Simulation summary

At the DFT (r2SCAN) level, Y3Cu4Ge2Si2 (Immm) shows a bulk modulus B_0 of 109 GPa.

According to r2SCAN+rVV10, CsCaYBr6 (P-31c) has a bulk modulus B_0 of 11 GPa.